Computed values

monoclinic Ga2Al2N3P (Cm, monoclinic), neutral nitrogen monovacancy (site 3 of 3), 32-atom cell / DFT (PBE) (remark: doubtful) / density of states within about 0.4 eV of the Fermi energy 0.097 states/eV per atom
rhombohedral Li4Ag2PbBi (R3m, rhombohedral) / DFT (PBE) / density of states within about 0.4 eV of the Fermi energy 0.194 states/eV per atom
Cu3Au-type Ag3Au / PW91 / density of states within about 0.4 eV of the Fermi energy 0.282 states/eV per atom
Ta2MoCo9 (R3m) / DFT (PBE) / density of states within about 0.4 eV of the Fermi energy 0.956 states/eV per atom
orthorhombic Mo3ReS8 (Pmm2, orthorhombic), arsenic substituting for sulfur (site 4 of 4), 1 in 16 / DFT (LDA) / density of states within about 0.4 eV of the Fermi energy 0.282 states/eV per atom
orthorhombic VW2NbS8 (Pmm2, orthorhombic) / DFT (PBE) (remark: doubtful: the average over energy may be far from the value at the Fermi level itself, and can even change the other way) / density of states within about 0.4 eV of the Fermi energy 0.433 states/eV per atom
monoclinic Co4NiSi10 (C2/m, monoclinic) / DFT (r2SCAN) / density of states within about 0.4 eV of the Fermi energy 0.262 states/eV per atom
half-Heusler MgCuSn / DFT (PBE) (remark: doubtful) / density of states within about 0.4 eV of the Fermi energy 0.353 states/eV per atom
LaZn3Si2 (P6/mmm) / DFT (PBE) / density of states within about 0.4 eV of the Fermi energy 0.429 states/eV per atom
Li2Si (R-3m), In substituting for Si, 1 in 8 / r2SCAN+D3(BJ) / density of states within about 0.4 eV of the Fermi energy 0.177 states/eV per atom
tetragonal RhPt (P4/mmm, tetragonal), neutral platinum monovacancy, 32-atom cell / DFT (PBE) / density of states within about 0.4 eV of the Fermi energy 1.618 states/eV per atom
rock-salt LaTe (Fm-3m, cubic), bromine substituting for tellurium, 1 in 16 / DFT (PBEsol) / density of states within about 0.4 eV of the Fermi energy 0.680 states/eV per atom
IrRh2Sn (I4/mmm), Ag substituting for Ir, 1 in 8 / DFT (PBEsol) / density of states within about 0.4 eV of the Fermi energy 0.853 states/eV per atom
trigonal ScIrAs (P31m, trigonal) / DFT (LDA) / density of states within about 0.4 eV of the Fermi energy 0.502 states/eV per atom
Ti3MoRuCo (P4mm), Ta substituting for Ti (next to 4 Mo and 4 Ru), under +0.5% of biaxial strain in the (001) plane, 16.7% Ta / SCAN / density of states within about 0.4 eV of the Fermi energy 0.613 states/eV per atom / degree of spin polarisation around E_F 17.96 % / net spin magnetic moment per cell 0.783 μ_B / maximum spin magnetic moment on a single atom 1.293 μ_B
orthorhombic PdNiGe2 (Pmn2_1, orthorhombic), (100) face, 7.1 Å film / PBE+rVV10L / density of states within about 0.4 eV of the Fermi energy 0.512 states/eV per atom